DFT results

Compound & Symmetry & Functional & Result \\
\hline
Ga5As4Sb & R3m & GFN1-xTB (tight binding) & elastic stiffness c44 22.86 GPa; ν_VRH 0.304; empirically predicted hardness H_V 3.789 GPa; isotropic aggregate V_P 4.181 km/s; transverse wave speed c_T in a polycrystalline solid 2.218 km/s; θ_D from the mean sound velocity 252.2 K \\
rhombohedral Sr4 Te3 & R-3m & PET-OMat-S+D3(BJ) (machine-learned potential) & elastic stiffness c44 14.28 GPa; ν_VRH 0.276; isotropic aggregate V_P 3.078 km/s; transverse wave speed c_T in a polycrystalline solid 1.712 km/s; θ_D from the mean sound velocity 166.1 K \\
CeCoIrGe2 & I-4m2 & PET-OMat-S (machine-learned potential) & elastic stiffness c44 79.08 GPa; ν_VRH 0.274; isotropic aggregate V_P 4.599 km/s; transverse wave speed c_T in a polycrystalline solid 2.567 km/s; θ_D from the mean sound velocity 327.9 K \\
rhombohedral Pb8 S1 Se3 Te4 & R-3m & PET-MAD-S 1.6 (machine-learned potential) & elastic stiffness c44 35.83 GPa; ν_VRH 0.287; isotropic aggregate V_P 3.025 km/s; transverse wave speed c_T in a polycrystalline solid 1.652 km/s; θ_D from the mean sound velocity 172.8 K \\